Computed values

crystal & method & remark & standard deviation of the lowest single-hop N2 migration barrier over void-adjacent sites in charge state 0 [eV] \\
\hline
molecular N2 at an interstitial site in a-Ga2O3 & r²SCAN & a learned potential made the glass; not checked against measurements; a lower hop is often missed; one hop doesn't show how mobile it is & 0.73 \\